We ran PBEsol+D3 on tetragonal AgCdAsO<sub>4</sub> (#82) and found that its theoretical direct band gap is 1.179 eV.